Task: estimate the r2SCAN on r2SCAN+rVV10 geometries result for a surface Br atom (bonded to Al of the adsorbate; 2.7 Å above the adsorbate-free surface's top heavy atom) beside reacted AlMe3 (split into C2H6AlBr (with Br from the slab, with no bond to the surface) and CH3 (on Si)) on dimerized Si(100) (2×1) with a monolayer of Br, one on each dimer atom (adsorbed at a surface density of 0.85 × 10¹⁴ per cm²) (remark: other products may be lower).
Answer: Bader charge of Br (ground state) -0.79 e and Bader charge of Br (with the core hole, counting its charge) 0.02 e

Task: estimate the r2SCAN ΔSCF on r2SCAN+rVV10 geometries result for a C atom (bonded to O and 2 C; one of 2 alike) of intact adsorbed 2,2,6,6-tetramethyl-3,5-heptanedione (enol) on clean (111) surface of copper (adsorbed at a surface density of 0.67 × 10¹⁴ per cm²) (remark: its lab check passed, but had no case like this).
Answer: core-level C 1s binding energy (from the Fermi level, calibrated to one measured line) 285.85 eV

Q: What does r2SCAN with HSE06 band edges give for a K-on-Cd substitution in zinc-blende CdS in #216 (remark: this method missed its lab check)?
A: The highest stable charge is 1 e and the lowest stable charge is -1 e.

Task: estimate the r2SCAN on r2SCAN+rVV10 geometries result for an O atom (bonded to C and Si, and to Ti of the surface; O-C 1.42 Å, O-Si 1.71 Å, O-surface Ti 2.27 Å) of intact adsorbed Si(nPr)(OMe)3 on clean (100)-oriented TiN surface (adsorbed at a surface density of 0.56 × 10¹⁴ per cm²) (remark: the hole is probably overscreened in this small cell).
Answer: Bader charge of O (with the core hole, counting its charge) -0.82 e and adsorbate's gain of Bader electrons with the core hole (which overstates the charge transfer) 0.38

Q: What does HSE06-D3(BJ)//r2SCAN+rVV10 give for the reaction Sn* + 4 F* + 4 CH3OH(g) → Sn vacancy + Sn(OCH3)4(g) + 4 HF(g) at a top Sn atom (originally bonded to 5 O and 1 F) on fluorinated rutile SnO2(110), with 9.3 F per nm² (1.29 nm² cell) (remark: r2SCAN+rVV10 missed its lab check on which materials etch; sensitive to the slab's thickness)?
A: The overall reaction energy per atom removed is 6.87 eV.

Q: What does PBEsol ΔSCF on r2SCAN+rVV10 geometries give for a surface Mo atom (bonded to H and 10 Mo, and to 2 C of the adsorbate; 0.1 Å above the adsorbate-free surface's top heavy atom) beside intact adsorbed (2,4-dimethylpentadienyl)(ethylcyclopentadienyl)ruthenium on clean (110) surface of molybdenum (adsorbed at a surface density of 0.89 × 10¹⁴ per cm²) (remark: its lab check passed, but had no case like this; partly dissociated, with a bond stretched by over 18%)?
A: The core-level Mo 3d5/2 binding energy (from the Fermi level, calibrated to one measured line) is 227.91 eV and the core-level Mo 3d5/2 binding-energy shift (relative to the substrate's own line) is 0.01 eV.

Q: What does r2SCAN meta-GGA give for a Ga atom (with a share of the trapped electrons; neighbours O at 2.11, 2.17 and 2.18 Å; nearest metal Ga at 3.08 Å; 3.15 Å from the defect) at interstitial H (charge -1; as a hydroxyl; nearest metals Ga at 2.5 Å, Ga at 2.6 Å, Ga at 2.9 Å, Ga at 3.2 Å and Ga at 3.2 Å) in amorphous Ga2O3 (a-Ga2O3) (remark: a learned potential made the glass; it may ionize in a larger cell; metals trap two of the electrons)?
A: The gain of s electrons in the atom's sphere (relative to the same atom without the defect) is 0.33.

Q: What does r2SCAN+rVV10 give for sphalerite-type GaN with Li and Si occupying 12.5% and 25% of the cation sublattice, respectively (relaxed lattice parameters and positions (zero stress), one Ga30Si12Li6N48 SQS, no configurational averaging)?
A: The effective coordination number of N is 3.6 and the mean bond length of N is 1.871 Å.

Task: estimate the DFT-LDA result for tin-doped ZrO2 in the polar Pca2_1 phase, Sn on 6.25% of cation sites ((001) layer, +2% biaxial strain, one quasi-random Zr30Sn2O64 structure, lowest polarization-inversion path found with no constraint on the path, 32 formula units) (remark: not checked against measurements; the path passes a structure below both polar states; its saddle is one of uniform reversal).
Answer: switching barrier 17.0 meV per formula unit

Task: estimate the r2SCAN+rVV10 result for the reaction O-H* + O-AlMe2* → (O)2AlMe* + CH4 (later ligand exchange; following O-H* + AlMe3 → O-AlMe2* + CH4; the grafted Al is bonded to one O and one OH of the surface) on hexagonal La2O3(0001) hydroxylated to 10.0 OH/nm² (surface supercell of 1.20 nm²) (remark: not checked against measurements).
Answer: reaction energy (to the separated products, at the best site found) -0.42 eV

Task: estimate the PBEsol on HSE06 geometries result for a pair made of a Mg-on-In substitution and a Mo-on-In substitution in cubic In2O3 (charge +1, spin 1/2, on the In site with 6 O at a mean 2.18 Å and the In site with 6 O at a mean 2.19 Å, about C1 symmetry, nucleus: O with 1 Mo at 1.94 Å and 3 In at 2.29 to 2.32 Å, 1.94 Å from the atom with the most spin).
Answer: isotropic ¹⁷O hyperfine coupling a -8.27 MHz, axial ¹⁷O hyperfine coupling b (A∥ = a + 2b) -5.55 MHz, quadrupole coupling eQVzz/h of ¹⁷O 2.20 MHz and net spin on the atom (in its Voronoi cell) 0.042 electrons

Q: What does r2SCAN meta-GGA give for a pair made of a N-on-O substitution and antisite Zn on the Ga sublattice in InGaZnO4 in #10 (cation-ordered structure, O site coordinated by 2 Ga + 2 Zn, average distance 1.99 Å, total magnetic moment 2 μB for q = 0 and 1 μB for q = -1, metastable configuration for q = -1) (remark: one charge is never the lowest (negative U); the pair isn't bound at some charges; such values missed their lab check)?
A: The emission width at 0 K (electron capture at charge 0) is 0.41 eV.

Q: What does LAK on r2SCAN geometries give for GaP (F-43m) with Cd on 1.56% of the Ga sites (3.9×10²⁰ cm⁻³) (periodic array of neutral dopants, at the undoped r2SCAN lattice, no spin-orbit coupling) (remark: the same calculation in HSE06 missed its lab check)?
A: The optical effective mass (undoped host with as many holes in rigid bands) is 0.473 m_e and the unscreened plasma energy (undoped host with as many holes in rigid bands) is 1.06 eV.

Task: estimate the r2SCAN meta-GGA result for a Si dangling bond (backed by three Si, a centre of the Pb family) near the interface of SiO2 on Si0.75Ge0.25(110) strained to Si (0.7 Å into the Si0.75Ge0.25 from interface 2, total charge 0, reaction: Si-H + H2O → Si-OH + H2) (remark: one path at one site in one model; the bonds that change differ from those named; the reactants have a lower arrangement; not checked against measurements).
Answer: forward barrier 1.23 eV

Task: estimate the ωB97M-V//r2SCAN+rVV10 result for the reaction GeH4(g) + H* → GeH3* + H2(g) (exchange with a surface group; the molecule's Ge atom gives one of its own H atoms to the leaving group, and takes the surface's) at a surface Sn atom next to Ge on hydrogen-covered germanium (001) 2×1 surface (surface supercell of 2.56 nm²) (remark: not checked against measurements; the path's product lies well above the lowest).
Answer: reverse barrier (from the adsorbed products) 1.29 eV

Q: What does ωB97X-D3(BJ) give for the initial complex formed between WCl4F and HF in the gas phase before protolytic cleavage to WCl3F2 and HCl (S = 1/2)?
A: The entropy at 298 K and 1 bar relative to the separated reactants is -123.3 J/(mol K), the total Hirshfeld charge on the first reactant's atoms is -0.14 e and the net spin population on the first reactant's atoms is 0.99.